platinum selenide Pt3Se4 in No. 166 | r2SCAN+rVV10 | 5d orbital population per Pt atom (occupied states) 8.6 | band center ε_5d − EF of occupied Pt states -3.70 eV | 4p orbital population per Se atom (occupied states) 4.2 | band center ε_4p − EF of occupied Se states -3.91 eV